Computed values

a-SiO$_2$ surface with an areal OH density of 4.1 × 10¹⁴ cm⁻², reaction (O)2Si(OEt)2* + H2O → (O)2Si(OH)(OEt)* + EtOH (co-reactant's ligand exchange; following O-H* + Si(OEt)4 → O-Si(OEt)3* + EtOH and then O-H* + O-Si(OEt)3* → (O)2Si(OEt)2* + EtOH; the grafted Si is bonded to two O of the surface), 1.45 nm² surface cell / r²SCAN+rVV10 (remark: not checked against measurements; one patch of a glass that a learned potential made) / E(pre-reaction complex) − E(surface) − E(gas-phase reactant) -0.51 eV / ΔE$_{rxn}$ (separated reactants → separated products) 0.27 eV / overall reaction energy at the most favourable site found (isolated reactants → isolated products) 0.01 eV / reaction energy ΔE$_r$ before product desorption, referenced to the separated reactants -0.45 eV / desorption energy of the gas-phase product 0.72 eV